DFT results

When a substitutional B dopant next to a substitutional Au dopant in Si (charge 0, spin 1, about C1 symmetry, nucleus: Si with 4 Si at 2.35 to 2.39 Å, 3.6 Å from the atom with the most spin) is calculated with HSE06 hybrid DFT (remark: the ground state is unsure), the net spin on the atom (in its Voronoi cell) is 0.046 electrons, the net s spin on the atom (in its PAW sphere) is 0.004 electrons, the net p spin on the atom (in its PAW sphere) is 0.019 electrons and the net d spin on the atom (in its PAW sphere) is 0.001 electrons.